Computed values

Q: What does r2SCAN give for SrMgZnSn2 (space group I-4m2)?
A: The average partial charge on strontium by Bader partitioning is 1.41 e, the average partial charge on magnesium by Bader partitioning is 1.50 e, the average partial charge on zinc by Bader partitioning is -0.11 e and the average partial charge on tin by Bader partitioning is -1.40 e.

Q: What does r2SCAN give for monoclinic Y4Pd2Zn5 (space group P2/m, no. 10)?
A: The bare plasma frequency ωpl is 3.68 eV, the Fermi velocity vF (rms) is 4.37 ×10⁵ m/s, the ρ0λ product is 17.2 ×10⁻¹⁶ Ω m², the minimum unscreened plasma frequency is 3.08 eV, the plasma frequency along the direction where it is highest is 4.40 eV and the product of bulk resistivity and mean free path (ρ0λ) along the optimal axis is 12.8 ×10⁻¹⁶ Ω m².